| compound | symmetry | case | theory | calculated smallest direct gap [eV] |
|---|---|---|---|---|
| Al3AsSb2 | P3m1 | at 2 GPa | HSE06 | 1.204 |